First-principles data

Nb4VRu (P4/mmm) by hybrid DFT (HSE06) (remark: doubtful: it includes the strain energy of another functional's geometry) -> formation energy -0.18 eV/atom
MoCrP4 (Cm) by rMS-RPBEl (remark: doubtful: it includes the strain energy of another functional's geometry) -> formation energy -0.39 eV/atom
La2Au6Al (P-3m1) by DFT (r2SCAN) -> formation energy -0.74 eV/atom
La3GdCd12 (P-6m2) by hybrid DFT (HSE06) (remark: doubtful: it includes the strain energy of another functional's geometry) -> formation energy -0.33 eV/atom
TiNb2TaC4 (P4/mmm) by hybrid DFT (HSE06) -> formation energy -0.82 eV/atom
FrLi3S2 (P-3m1) by PET-MAD-S 1.6 (machine-learned potential) (remark: doubtful: it relaxed to a cell whose proportions differ from the given one's by over 8%) -> formation energy -1.13 eV/atom
InGaTeS (Pm) by vdW-DF2 -> formation energy -0.49 eV/atom
Ba3Ca3As2P4 (P-62m) by hybrid DFT (HSE06) -> formation energy -1.18 eV/atom
ordered Ba0.5Sr0.5PtSn3 (Amm2) by SevenNet-l3i5 (machine-learned potential) -> formation energy -0.65 eV/atom
LiScPdGe (F-43m) by r²SCAN-L (remark: doubtful: it includes the strain energy of another functional's geometry) -> formation energy -0.72 eV/atom
Pt4Cu3 (I4/mmm) by r²SCAN+SOC (remark: doubtful: it includes the strain energy of another functional's geometry) -> formation energy -0.10 eV/atom
Pd5Ag4Zn (P4/mmm) by rev-vdW-DF2 (remark: doubtful: it includes the strain energy of another functional's geometry) -> formation energy -0.13 eV/atom
ordered CdSe0.5Te0.5 (Pmn2_1) by DFT (PBEsol) -> formation energy -0.46 eV/atom
CdHgZn2Te4 (Pm) by DFT (PBEsol) -> formation energy -0.30 eV/atom
Ba2Mg2Au2SiGe3 (C2) by MS2 (remark: doubtful: it includes the strain energy of another functional's geometry) -> formation energy -0.53 eV/atom
aluminium diboride (P6/mmm) by SevenNet-0 (machine-learned potential) -> formation energy -0.07 eV/atom; vs measured: formation enthalpy -67 kJ/mol (hexagonal)